Computed values

- BN in F-43m, Er on B's site: DFT (r2SCAN) unpaired electrons outside 4f shells (charge +1) 1, unpaired electrons outside 4f shells (charge 0) 0.0